DFT results

| Crystal | Space group | Case | Theory | Remark | Ratio to the bulk's conductivity (at the same constant relaxation time) |
|---|---|---|---|---|---|
| intermetallic IrAl | Pm-3m, cubic | free-standing 1.84 nm diameter [110] nanowire, 84 atoms per unit cell, composition Al42Ir42, T = 300 K, transport along the wire axis | PBEsol on rescaled r2SCAN geometries | not checked against measurements | 0.492 |
| columbium | Im-3m, cubic | free-standing 1.09 nm diameter [110] nanowire, 24 atoms per unit cell, T = 300 K, transport along the wire axis | PBEsol + non-self-consistent spin-orbit coupling on rescaled r2SCAN geometries | not checked against measurements; functionals differ widely on its moments | 0.295 |